Computed values

Formula & Space group & Functional & Phonon-limited resistivity at 77 K by Ziman's formula in r2SCAN, with any correction for spin-orbit coupling [μΩ cm] \\
\hline
Bi$_3$Ga$_3$Zr$_{10}$ & #189 & the Boltzmann equation for a metal (r2SCAN, scaled by Ziman's formula, with PBEsol's spin-orbit correction) & 14.53 \\